Simulation summary

formula & space group & measured & method & remark & result \\
\hline
Al2 N1 Zr3 & P4132, No. 213 & - & r2SCAN & the magnetic order is undecided & maximum local magnetic moment 0.07 Bohr magnetons; saturation magnetisation μ_0M_s 0.06 T; absolute spin polarisation at the Fermi level 30 % \\
Co3Pt & Pm-3m & Co3Pt (phase not stated): saturation magnetisation = 1.382 T (chemically ordered) & r2SCAN & - & maximum local magnetic moment 2.12 Bohr magnetons; saturation magnetisation μ_0M_s 1.52 T; absolute spin polarisation at the Fermi level 67 %; energy of the lowest non-ferromagnetic order relative to the ferromagnetic state 165 meV per magnetic atom \\